Simulation summary

According to HSE, a Mo-for-Zn substitution (Mo_Zn) in zinc-blende ZnTe has a distance from the Mo atom to its nearest neighbour, Te (charge +2) of 2.63 Å, a displacement of the Mo atom from the lattice site (charge +2) of 0.11 Å, a distance from the Mo atom to its nearest neighbour, Zn (charge -1) of 2.69 Å and a displacement of the Mo atom from the lattice site (charge -1) of 2.54 Å.